Calculated properties

gas-phase dissociative electron attachment e⁻ + Hguan → CH3CHNC(N(CH3)2)NHCH(CH3)2 + CH3⁻, parent molecule: N,N'-diisopropyl-N'',N''-dimethylguanidine; ωB97M-V//ωB97X-D3(BJ) (remark: not checked against measurements); thermochemical reaction threshold ΔE(0 K) 3.19 eV
gas-phase dissociative ionization e⁻ + GeMeI3 → GeMeI2⁺ + I + 2 e⁻; B2GP-PLYP-D3(BJ)//ωB97X-D3(BJ) (remark: not checked against measurements); thermochemical reaction threshold ΔE(0 K) 9.78 eV
gas-phase ion-pair formation e⁻ + GeCl3(NHtBu) → GeCl3⁻ + NHtBu⁺ (rearranged) + e⁻; PBE0-D3(BJ)//ωB97X-D3(BJ) (remark: not checked against measurements); thermochemical reaction threshold ΔE(0 K) 4.44 eV
gas-phase DEA channel AlH2(CF3) + e⁻ → AlH2 + CF3⁻; B2GP-PLYP-D3(BJ)//ωB97X-D3(BJ) (remark: not checked against measurements); thermochemical reaction threshold ΔE(0 K) 1.68 eV
gas-phase dissociative ionization e⁻ + (SiMe2OMe)2O → (CH3)2SiOSi(CH3)2OCH3 + OCH3⁺ (rearranged) + 2 e⁻, parent molecule: 1,3-dimethoxytetramethyldisiloxane; B2GP-PLYP-D3(BJ)//ωB97X-D3(BJ) (remark: not checked against measurements); thermochemical reaction threshold ΔE(0 K) 12.38 eV
dipolar dissociation (DD) channel e⁻ + CH3Cl → H⁻ + [CH2Cl]⁺ + e⁻ (gas phase); CCSD(T)//ωB97X-D3(BJ) (remark: not checked against measurements); thermochemical reaction threshold ΔE(0 K) 12.19 eV
dipolar dissociation (DD) channel e⁻ + RuH2(CO) → H⁻ + [RuH(CO)]⁺ + e⁻ (gas phase); r2SCAN-D4//ωB97X-D3(BJ) (remark: not checked against measurements); thermochemical reaction threshold ΔE(0 K) 10.41 eV
C2H3⁻ formation by dissociative electron capture in gaseous SiH(vinyl) with loss of neutral SiH; CCSD(T)//ωB97X-D3(BJ) (remark: not checked against measurements); thermochemical reaction threshold ΔE(0 K) 2.93 eV
the gas-phase dissociative ionization e⁻ + RuI(CO)4 → Ru(CO)4 + I⁺ + 2 e⁻; PBE0-D3(BJ)//ωB97X-D3(BJ) (remark: not checked against measurements; includes a large, rough spin-orbit shift); thermochemical reaction threshold ΔE(0 K) 12.36 eV
cleavage of gaseous (LiH)2 into the monomer anion LiH⁻ and a neutral LiH monomer upon electron capture; ωB97M-V//ωB97X-D3(BJ) (remark: not checked against measurements); thermochemical reaction threshold ΔE(0 K) 1.76 eV
gas-phase dissociative electron attachment e⁻ + Hf(NMe2)3(OEt) → Hf(NMe2)2(OEt)⁻ + NMe2; ωB97M-V//ωB97X-D3(BJ) (remark: not checked against measurements); thermochemical reaction threshold ΔE(0 K) 3.90 eV
gas-phase dissociative ionization e⁻ + CoCp(CO)(N2) → CoCp(CO) + N2⁺ + 2 e⁻; ωB97M-V//ωB97X-D3(BJ) (remark: not checked against measurements; a ground state's spin is unsure); thermochemical reaction threshold ΔE(0 K) 16.02 eV